compound	symmetry	functional	shear modulus μ [GPa]	E [GPa]
Mn6BaO12	C2/m	r2SCAN+U	47	128
W4Si8O27	P4	r2SCAN meta-GGA	29	75
GaRbPo2	C2/c	r2SCAN meta-GGA	6	17
monoclinic CoSb2	-	r2SCAN meta-GGA	72	177